First-principles data

formula, space group, system, theory, result
gamma-TiAl, P4/mmm, "In substituting for Ti, 1 in 16", HSE12+SOC, DOS within ~0.4 eV of E_F 0.482 states/eV per atom
Al4 Ba1 Ga3, "P4/mmm, no. 123", "La_Ba defect, site fraction 1/4", r²SCAN, DOS within ~0.4 eV of E_F 0.261 states/eV per atom
Rh5 Sc1 Ti4, "P4/mmm, no. 123", "(1 0 1) face, 11.7 Å thick film", HSE12s, DOS within ~0.2 eV of E_F 0.357 states/eV per atom
Pt3AgCu2Al2, Pmmm, "neutral Cu-on-Al antisite, 32-atom cell, from the pure elements", r²SCAN, E_form 1.33 eV